First-principles data

Task: estimate the r2SCAN result for a (110) slab of MnRhGe [Ima2, #46].
Answer: work function 4.27 eV

Task: estimate the r2SCAN+rVV10 result for AlTi4Ge2AsO16 [Cmmm, #65].
Answer: volume 9.7 Å³/atom

Q: What does r2SCAN give for KLa4Zn2GeAsO5 [P21/m]?
A: The volume is 19.6 Å³/atom.

Task: estimate the r2SCAN+rVV10 result for the (01-18) surface of KNaBi2Te4 [R-3m].
Answer: surface energy 0.32 J/m2